alpha-quartz silicon dioxide, Al–N defect pair (Al_Si–N_O), in its lowest form at each charge; hybrid DFT (HSE06) (remark: the supercell may bias an open shell's anisotropy; depends on the cell's size; not checked against measurements); algebraically smallest eigenvalue of Pij, the elastic dipole tensor, in the +1 charge state with EF at the valence-band edge (positive if the crystal expands): -23.5 eV; P2 (principal elastic dipole components ordered P1 ≤ P2 ≤ P3, positive = expansive), q = +1, EF = E_VBM: 5.9 eV; maximum eigenvalue of the elastic dipole tensor Pij for q = +1 and EF = E_VBM (positive = expansive): 10.0 eV
3-atom Re cluster on a free-standing MoS2 monolayer with 1/16 of the top-layer S atoms removed, lowest form found, unreacted with the surface; rev-vdW-DF2 (remark: the same calculation in r2SCAN+rVV10 missed its lab check; rests on an intact structure that is metastable against reacting with the surface; the flat form isn't level); E_f/atom, referenced to the bulk metal: 3.15 eV; cohesive energy per atom of the adsorbed cluster, including its bonding to the surface, vs. free atoms (positive = bound): 4.93 eV
thermal ALD process for TiSi2 with a Ti(CH3)Cl3 dose, then a Si3H8 dose, on Si/Ti-terminated C54-TiSi2(131) (cell axes a < b < c), doses: 10 Pa for 2 s then 100 Pa for 10 s, with 5 s purges; a mean-field microkinetic model on rev-vdW-DF2 (worse than guessing on published processes) (remark: this model missed its lab check; growth from the precursor alone may be false; the model has no sink for the precursor's carbon, so any that stays limits growth; saturation is unsure, as dense layers rebuild the surface; no growth of TiSi2, with solid C favoured; that may be false, as this functional puts deposition too far uphill); net Si deposition per ALD cycle at 400 °C: 0.00 atoms/nm²; net Ti deposition per ALD cycle at 400 °C: 0.00 atoms/nm²
zinc-blende ZnS (#216), O-on-S substitution (O_S), with the pure elements as reservoirs; hybrid DFT (HSE06) (remark: not checked against measurements); midgap formation energy: -0.55 eV; ground-state defect charge for EF − EV = Eg/2: 0.00 e; charge-state 0 formation energy (EF at the VB maximum): -0.55 eV
bare NiAl(110), ordered monolayer of the carboxylic acid C12H24O3 (R-COOH → RCOO* + ½ H2, R = 11-hydroxyundecyl), 4.33 molecules per nm², 1 per cell; rev-vdW-DF2; total number of gauche linkages in the tails: 0 per cell; avg. no. of bonds to substrate: 2 per molecule; mean bond length between adsorbate O and surface Al: 1.90 Å
near-interface Hf_In in an a-HfO2/a-In3GaZn2O8 stack, 0.8 Å into the amorphous In3GaZn2O8 from interface 2, at a site bonded to 6 O; DFT (r2SCAN) (remark: one site in one model; shallow levels aren't counted); stable charge state across the a-In3GaZn2O8 band gap: 1 e
vapor-phase conversion of MoO2F2 and SiH(CH3)3 into MoH(O)2F and SiF(CH3)3 by exchange of ligands; CCSD(T)//ωB97X-D3(BJ) (remark: not checked against measurements); ΔHr(T = 298 K): -35.0 kJ mol⁻¹
non-crystalline In–Ga–Zn oxide with [In]:[Ga]:[Zn] = 1:2:1, Zn atom (bonded to 5 O; to 4 O without the defect; 2.61 Å from the defect) at interstitial H (charge -1; as a hydroxyl; nearest metals In at 2.5 Å, Zn at 2.6 Å, In at 2.7 Å, In at 2.7 Å and Zn at 2.8 Å); HSE06 on r²SCAN geometries (remark: such values missed their lab check; a learned potential made the glass; it may ionize in a larger cell; metals trap two of the electrons, and in HSE06 such forms are almost never as stable as charge +1; includes a lasting rearrangement of the glass; the sign means little, as η is near 1); zinc-67 quadrupolar coupling C_Q: -15.9 MHz
chlorinated m-HfO2(-111) with 2.3 singly coordinated and 6.9 bridging Cl per nm², recoil ejection of HfCl3 from the surface, kick along the outward normal to the group HfCl3 as a whole with ligands that it shared with its neighbours, which has 4 Hf-O and 5 Cl-Hf bonds to the surface and whose Hf lies 2.16 Å below the highest atom, 1.31 nm² cell at 0 K; DFT (r2SCAN); average QTAIM charge of the O atoms directly bonded to it before the impulse: -1.27 e
Hf2Si2O5N2 in the amorphous state, one Ar atom, at one cell's bottleneck, in a ring of 4 Hf, 1 Si and 5 O atoms, centred 1.85 Å from the nearest atom of the undisturbed glass, closest contact Ar to Hf 2.42 Å, at the transition state; r²SCAN+rVV10 (remark: a learned potential made the glass; bonds of the glass change); largest harmonic wavenumber of the guest species with the host immobilized: 350 cm^-1; 2nd largest harmonic wavenumber of the guest species with the host immobilized: 210 cm^-1
zirconium orthosilicate (#141), La–Y defect pair (La_Zr–Y_Zr), in its lowest form at each charge; hybrid DFT (HSE06) (remark: the supercell may bias an open shell's anisotropy; it may have changed its form; not checked against measurements); ε(0/-1) − E_VBM at +2% biaxial (001) strain: 0.408 eV
lanthanum-doped HfO2, monoclinic P21/c polymorph, 6.25% cation-site substitution, 1.56% of O sites vacant as compensation, clamped to the polar phase's (111) plane at +1% biaxial strain, in its own lowest orientation, one quasi-random Hf30La2O63 cell; HSE06 on r²SCAN+rVV10 geometries (remark: not checked against measurements); energy referenced to the polar Pca21 film: 45.9 meV per formula unit
intermetallic Pd2Al3 (#164), freestanding NW (wire axis ∥ [0001], D = 0.97 nm), 24 atoms per repeat, as Al14Pd10, 300 K, current along the wire; DFT (r2SCAN) (remark: not checked against measurements); ballistic conductance for a Fermi level shift of -0.2 eV: 6.07 G₀; ballistic conductance for a Fermi level shift of -0.1 eV: 7.03 G₀; ballistic conductance for a Fermi level shift of +0.1 eV: 6.48 G₀; ballistic conductance for a Fermi level shift of +0.2 eV: 6.16 G₀
porous methylated silica glass (SiCOH) containing two CH3 groups per three Si (modeled by Si27C18O45H54), reaction Si-CH3 + H2S → Si-SH + CH4 of one molecule with one Si-CH3 bond, at one 1.84 Å bond picked for a low product, with the attacked Si bonded to 3 O and 1 C, and the leaving C to 3 H and 1 Si at angles of 109°, 111° and 113° to the bond; r²SCAN on r²SCAN+rVV10 geometries (remark: barely checked against measurements; the glass is a bond-switching model; probably about 0.2 eV too low, to judge by coupled cluster on molecules); energy of the transition state with respect to the separated reactants (free molecule and glass): 2.78 eV; ΔE‡ relative to the molecule's lowest minimum beside the bond: 2.95 eV
SiCl4 adsorbate on the NiSi(111) slab with mixed Ni–Si termination and a pre-existing adlayer of 2.6 PF3 units per nm², 1.16 nm² cell; optB88-vdW//rev-vdW-DF2 (remark: the same calculation in rev-vdW-DF2 missed its lab check on clean surfaces); adsorption energy E_ads (negative = bound): -0.55 eV; shift in adsorption energy vs. the clean surface (positive if weaker): -0.03 eV
low-density non-crystalline InGaZnO4 (mass density 5.53 g/cm³), H atom (neighbours In at 1.98 Å (which has 4 O), In at 2.10 Å (5 O); nearest O at 2.57 and 2.67 Å) at an O vacancy with one H 2.6 Å away (charge -1; as H on metal; the missing O was bonded to 2 In and 1 Zn; the metals nearest to the vacant site are In at 1.5 Å, In at 1.9 Å, Zn at 3.3 Å, Zn at 3.4 Å and Zn at 3.5 Å); HSE06 on r²SCAN geometries (remark: such values missed their lab check, which had only other elements; a learned potential made the glass; the structure isn't a minimum in HSE06; metals trap two of the electrons, and in HSE06 such forms are almost never as stable as charge +1; the sign means little, as η is near 1); ²H C_Q: -0.024 MHz; ηQ: 0.97
bare RuAl(110) surface, ordered monolayer of the amine C12H27N (R-NH2 → RNH2*, R = dodecyl), 3.19 molecules per nm², 2 per cell; rev-vdW-DF2 (remark: this kind of calculation missed its lab check; r2SCAN+rVV10's magnetism here may be an artefact); SAM thickness (uncoated surface's top atom to molecules' top atom, H atoms excluded): 10.6 Å
the reaction SiF3* → SiF2* + F* on Si-terminated ZrSi2(021) (axes c < a < b); r²SCAN+rVV10//rev-vdW-DF2 (remark: the same calculation in rev-vdW-DF2 missed its lab check; the barrier may be too low, as DFT didn't follow the whole path); intrinsic activation energy of the surface step, from the adsorbed reactant: 1.27 eV
gas-phase dissociative ionization e⁻ + Mo(NtBu)Cl → Mo(NtBu)⁺ + Cl + 2 e⁻; CCSD(T)//ωB97X-D3(BJ) (remark: not checked against measurements; some of this molecule's thresholds have a large triples correction); minimum energy thermochemically required for the reaction at 0 K: 10.99 eV
Ta segregated at the Σ9 (114)[1-10] symmetric tilt grain boundary in fcc Cu, one solute atom per 1.08 nm²; DFT (r2SCAN) (remark: this method missed its lab check); solute segregation energy to the lowest-energy site from a substitutional site in bulk Cu (negative if bound): -0.60 eV
Si3H8* dissociating to SiH3SiHSiH3* + H* on Co/Si-terminated CoSi(100) at 2.6 acac/nm², 1.56 nm² cell, acac: acetylacetonate; RPBE//rev-vdW-DF2 (remark: the clean surface's cell may differ in width; the clean surface's value is doubtful); ETS(covered) − ETS(clean), both relative to the gas phase: 1.76 eV
amorphous gallium-zinc oxide (5:1 Ga:Zn), O atom (bonded to 3 Ga; 3.70 Å from the defect) at interstitial H (charge +1; as a hydroxyl; nearest metals Ga at 2.4 Å, Ga at 2.5 Å, Ga at 2.5 Å, Zn at 3.0 Å and Ga at 3.1 Å); DFT (r2SCAN) (remark: such values missed their lab check; a learned potential made the glass); ¹⁷O quadrupolar coupling constant C_Q: 6.01 MHz; ηQ: 0.38
SiCl on the Si-terminated tetragonal WSi2(112) surface at an initial O coverage of 14.5 atoms/nm², 1.24 nm² cell; optB88-vdW//rev-vdW-DF2 (remark: the same calculation in rev-vdW-DF2 missed its lab check on clean surfaces; the surface itself rearranges; the layer rearranges into a higher form than its reference, and a lower one may exist; the layer has a lower arrangement that the search missed; may include a further rebuilding of the surface); formation energy referenced to gas-phase SiH4, HCl and H2: -0.14 eV; shift in adsorption energy vs. the clean surface (positive if weaker): 0.93 eV
In2O3 in the amorphous state, O atom (neighbours In at 2.08 Å (which has 5 O), In at 2.18 Å (5 O), In at 2.19 Å (5 O), In at 2.27 Å (5 O); 2.58 Å from the defect) at an O vacancy holding one H (charge +1; as H on metal; the missing O was bonded to 4 In; nearest metals In at 1.9 Å, In at 2.2 Å, In at 2.2 Å, In at 2.7 Å and In at 3.4 Å); DFT (r2SCAN) (remark: such values missed their lab check; a learned potential made the glass); ¹⁷O quadrupolar coupling constant C_Q: -1.34 MHz; ηQ: 0.44